Computed values

Compound, Symmetry, Functional, Volume [Å^3/atom]
C4 Nb1 V5, P4/m, r2SCAN-L, 9.9